Simulation summary

| formula | space group | case | theory | remark | result | measured |
|---|---|---|---|---|---|---|
| V2Ir3Mg | #123 | - | SevenNet-l3i5 (machine-learned potential) | - | lowest optical phonon frequency at Γ (imaginary shown as negative) 70.20 cm⁻¹ | - |
| In2AlPSb2 | #119 | - | GGA-PBEsol | - | mean atomic volume 29.6 Å^3/atom | - |
| Au3InSnBi | #146 | +1.8% shear strain between [11-20] and [1-100] | r²SCAN | without LO-TO splitting | highest phonon wavenumber at q = 0 (without LO–TO splitting) 147 cm⁻¹ | - |
| zircon-type HfSiO4 | - | - | MACE-MPA-0 (machine-learned potential) | - | ΔE_f -3.37 eV/atom | formation enthalpy -2050.6 kJ/mol (hafnon (zircon structure), 298 K, drop solution calorimetry) |
| MgRhPtAu | #47 | - | HSE | - | v_t (polycrystal) 2.098 km/s; θ_D from the mean sound velocity 281.8 K | - |
| InGa2AlSb4 | #156 | - | GGA-PBEsol | doubtful | c-axis lattice thermal conductivity at 300 K 8.898 W/(m·K) | - |
| ordered Mo0.25W0.75 | #10 | - | optB88-vdW | - | mean atomic volume 16.1 Å^3/atom | - |
| PbLaO2Br | I4mm | - | GGA-PBEsol | - | reciprocal of the direction-averaged inverse hole effective mass 2.301 mₑ; G_Hill 22.26 GPa; modulus of elasticity (Hill average) 55.11 GPa; elastic tensor component C11 103.1 GPa; elastic tensor component C12 44.78 GPa | - |